Computed values

Calculations on Cu16CoIn7O32 in P1 with r2SCAN+U yield a highest magnetic moment on any atom of 2.66 Bohr magnetons, a saturation magnetic polarisation Js of 0.00 T and an energetic preference for ferromagnetism over the lowest-lying alternative ordering of -24 meV per magnetic atom.